First-principles data

formula, space group, theory, volume [Å³ per atom]
Co₈Ir₂Pd₉Sn, P4/mmm, DFT-r2SCAN, 13.7
SrFe6Sb, P-1, DFT-r2SCAN, 17.9
InNbScTc, F4̄3m, DFT-r2SCAN, 18.3
CoFe₃Lu₂Si₄, C222, DFT-r2SCAN, 14.6
PdSb₃V₃, P1̄, r²SCAN+rVV10, 19.1
Ga₂N₃Sc, Imm2, DFT-r2SCAN, 12.0
Cu₃Ga₂Sb₃, P1, r²SCAN+rVV10, 22.2
AuF₃Sn, P1̄, r²SCAN+rVV10, 15.0